## glassy Fe₆₇B₁₇P₁₆ (at.%)
DFT-r2SCAN results
remark: a learned potential made the glass
specific mass: 6.86 g/cc

## SnO₂–In₂O₃–Ga₂O₃ glass (61.1 mol% SnO₂, 27.1 mol% In₂O₃, 11.8 mol% Ga₂O₃)
r2SCAN+rVV10 results
remark: a learned potential made the glass
specific mass: 6.44 g/cc

## Al₀.₆₃Mg₀.₂₇Hf₀.₀₅Si₀.₀₅O₀.₈₈N₀.₃₆ glass
r2SCAN+rVV10 results
remark: a learned potential made the glass
gravimetric density: 3.425 g/cc
Young's modulus of elasticity: 160.467 GPa
average cation coordination number: 4.355
average bond distance: 1.907 angstrom
ΔE_f: -2.573 eV/atom

## (Al₂O₃)₀.₅₂₈(HfO₂)₀.₄₂₅(La₂O₃)₀.₀₄₇ glass
r2SCAN+rVV10 results
remark: a learned potential made the glass
gravimetric density: 5.454 g/cc
Young's modulus of elasticity: 140.026 GPa
average cation coordination number: 5.213
average bond distance: 1.961 angstrom
ΔE_f: -3.399 eV/atom

## As₂₅Te₉.₈Se₆₅.₂ glass (at.%)
a learned potential results
specific mass: 4.414 g/cc
number density: 32.146 atoms/nm³
MCN: 2.264

## Ga₁₁Si₅Se₂₅.₂S₅₈.₈ glass (at.%)
a learned potential results
specific mass: 2.807 g/cc
number density: 35.338 atoms/nm³
MCN: 2.365

## Ge₂₉Sb₂₀Te₅₁ glass (at.%)
r2SCAN+rVV10 results
remark: a learned potential made the glass
specific mass: 5.66 g/cc

## (SiO₂)₀.₆₁₈(GeO₂)₀.₃₃₅(B₂O₃)₀.₀₄₇ glass
r2SCAN+rVV10 results
remark: a learned potential made the glass
gravimetric density: 2.716 g/cc
Young's modulus of elasticity: 55.754 GPa
average cation coordination number: 3.916
average bond distance: 1.645 angstrom
ΔE_f: -2.514 eV/atom

## Ge₃₂Se₄₄.₉S₂₃.₁ glass (at.%)
a learned potential results
specific mass: 3.437 g/cc
number density: 31.318 atoms/nm³
MCN: 2.647

## amorphous Si37Ta34Hf29 oxide
r2SCAN+rVV10 results
remark: a learned potential made the glass
specific mass: 5.83 g/cc

## glassy Co₇₃Fe₅P₂₂ (at.%)
DFT-r2SCAN results
remark: a learned potential made the glass
gravimetric density: 7.975 g/cc
average coordination number Z: 11.885
average bond distance: 2.481 angstrom
ΔE_f: -0.131 eV/atom

## glassy Zr₆₀Ta₁₄B₂₆ (at.%)
DFT-r2SCAN results
remark: a learned potential made the glass
gravimetric density: 7.596 g/cc
average coordination number Z: 11.637
average bond distance: 2.937 angstrom
ΔE_f: -0.138 eV/atom